DFT results

Formula & Symmetry & System & Method & Result \\
\hline
Zn$_2$Ga$_2$Sn & P$\bar{3}$m1, no. 164 & on the lattice of Au2Ga2Sn & LDA & density of states N(E) averaged over approximately E$_F$ ± 0.2 eV 0.389 states/eV per atom \\
BaAlAuGa$_2$ & Imm2, no. 44 & - & r2SCAN+SOC & density of states N(E) averaged over approximately E$_F$ ± 0.2 eV 0.384 states/eV per atom \\
Ti$_2$TaBi & P4/mmm, no. 123 & - & TPSS & density of states N(E) averaged over approximately E$_F$ ± 0.2 eV 0.777 states/eV per atom; average Fermi velocity 3.326 10⁵ m/s \\
TaPd$_2$P$_2$ & P$\bar{3}$m1, no. 164 & on the lattice of ZrPd2P2 & HISS & density of states N(E) averaged over approximately E$_F$ ± 0.2 eV 0.346 states/eV per atom \\